Simulation summary

r2SCAN+rVV10 with HSE06 band edges gives the FeAl₆(001)/hexagonal MoS₂(0001) interface (remark: this method failed a lab check: a barrier's change between two metals on one substrate) an electron Schottky barrier of 0.414 eV and a hole Schottky barrier of 1.03 eV.
r2SCAN meta-GGA gives a (010)-oriented surface of Ba-Mg-Tl compound BaMg₅Tl₂ (space group Immm) a surface energy per unit area of 0.6 J/m².